Calculated properties

crystal & space group & system & functional & remark & result \\
\hline
PtNiSi & P4₂/mmc & - & DFT (r2SCAN) & without LO-TO splitting & highest zone-center phonon 427 cm-1 \\
V₆Mo₃AlZn₂ & Immm & - & MACE-MPA-0 (machine-learned potential) & - & formation energy -0.03 eV/atom \\
Zn3STe2 & P63mc & - & mTASK & - & electron effective mass 0.24 m_e \\
Sn₂SiGe₃ & Cm & - & HSE12s & - & calculated band gap 0.39 eV \\
YRuIr & Imma & (001) in-plane biaxial strain of +1.5% & DFT (r2SCAN) & - & density of states within about 0.2 eV of the Fermi level 0.915 states/eV per atom; energy relative to the unstrained cell 5.045 meV/atom; mean in-plane stress, positive in tension 3.099 GPa \\
PbGe₄ & R3m & at the lattice parameters of SnGe₄ & hybrid DFT (HSE06) & - & density of states within about 0.2 eV of the Fermi level 0.056 states/eV per atom \\
ordered Mg₀.₂Hg₀.₈S₀.₂Te₀.₈ & Imm2 & - & MACE-MPA-0 (machine-learned potential) & - & shear modulus (Hill average) 14.52 GPa; Young's modulus (Hill average) 38.51 GPa; Poisson's ratio (Hill average) 0.326; longitudinal speed of sound in a polycrystal 2.914 km/s; transverse speed of sound in a polycrystal 1.481 km/s; elastic Debye temperature 152.0 K \\
ZrZnGa2 & P4/mmm & - & DFT (r2SCAN) & - & density of states within about 0.2 eV of the Fermi level 0.239 states/eV per atom; mean Fermi velocity 8.984 10⁵ m/s; Drude plasma energy (mean over directions) 6.041 eV; Drude plasma energy (in the basal plane) 5.966 eV; Drude plasma energy (along c) 6.186 eV; resistivity times mean free path, ρλ (mean over directions) 14.28 10⁻¹⁶ Ω m² \\
CaFe₂HfO₆ & R3 & - & MACE-MPA-0 (machine-learned potential) & not the ground state & volume 11.9 Å³/atom \\
Sn2PdTeS4Se & P1 & - & rVV10 & doubtful: the gap is so narrow that the bands may be crossed or inverted & calculated smallest direct gap 0.634 eV \\
HgBe3S2Se2 & Pmm2 & - & HISS & - & calculated band gap 2.76 eV \\
ordered Ge₀.₆₂₅Si₀.₃₇₅ & R3m & uniaxial [112̄0] strain of +2.4% & DFT-PBEsol & - & volume 21.9 Å³/atom \\
TlAuI₂ & C2/m & uniaxial [001] strain of +1% & DFT-PBEsol & without LO-TO splitting & highest zone-center phonon 201 cm-1 \\
La₂OS₂ & Ibam & - & DFT-PBEsol & - & hole mass (harmonic mean over directions) 0.657 m_e; shear modulus (Hill average) 31.96 GPa; Young's modulus (Hill average) 85.03 GPa; Poisson's ratio (Hill average) 0.330; longitudinal speed of sound in a polycrystal 4.795 km/s \\
ordered In₀.₂₅Al₀.₇₅Sb & P3m1 & - & PET-OMat-S (machine-learned potential) & without LO-TO splitting & highest zone-center phonon 308 cm-1 \\
Y2ScCu2AgO6 & C2 & - & DFT (LDA) & - & electron effective mass 0.70 m_e \\